Formula & Symmetry & System & Functional & Result \\
\hline
Cd4S3Te & Cmmm & - & PET-MAD-S 1.6 (machine-learned potential) & K$_{0}$ 70 GPa \\
Sr$_{2}$Mn$_{4}$SnSi$_{3}$ & Amm2, orthorhombic & - & DFT-r2SCAN & D(E) averaged from about 0.2 eV below to about 0.2 eV above E$_{F}$ 0.480 states/eV per atom; electron spin polarization in an energy window around E$_{F}$ -30.43 %; maximum atom-resolved spin moment 2.471 μB \\
Mn$_{2}$Hf$_{2}$CSi$_{2}$ & I4/mmm, tetragonal & FM & DFT-r2SCAN & D(E) averaged from about 0.4 eV below to about 0.4 eV above E$_{F}$ 0.524 states/eV per atom; electron spin polarization in an energy window around E$_{F}$ -5.12 %; maximum atom-resolved spin moment 1.413 μB \\
Ru$_{2}$CoPt$_{4}$Ag & P4/mmm, tetragonal & - & PBEsol+SOC & total magnetic moment per atom 0.52 μB per atom \\
Ag2MgSnSTe3 & Cc & - & mBJ & directionally averaged hole effective mass (harmonic mean) 0.378 m0 \\
Ru2RhAgAl6 & Amm2, No. 38 & - & DFT-PBEsol & formation energy from the elements -0.58 eV atom⁻¹ \\
C10HgMn2O10 & P-1 & +4.5% biaxial strain in the (010) plane, other dimensions held & vdW-DF-C09 & calculated energy gap 3.06 eV \\
GdPdAl & Pnma & - & DFT-r2SCAN & formation energy from the elements -0.87 eV atom⁻¹ \\